Computed values

Q: What does DFT-r2SCAN give for Tl2HgSiSe4 in I-42m?
A: The incompressibility is 29 GPa.

Task: estimate the DFT-r2SCAN result for BeOZr₃ in #63.
Answer: incompressibility 140 GPa